When tetragonal Ag4CaBa3Se2Te2F4 in I4mm, #107 is calculated with DFT (PBEsol), the enthalpy of mixing ΔH_mix from the P4mm end members Ba2Ag2SeTeF2 and Ca2Ag2SeTeF2 is 14.08 meV/atom.